Simulation summary

In the lab, YAlO3 (Pnma) shows a formation enthalpy of -1813.4 kJ/mol (perovskite, 298 K). LDA gives YAlO3 [Pnma] (remark: doubtful: it includes the strain energy of another functional's geometry) an E_f of -3.73 eV per atom.